First-principles data

When C10H14N4NiO10 [P-1] is calculated with r²SCAN+rVV10 (remark: doubtful), the conduction-band effective mass is 6.87 m_0.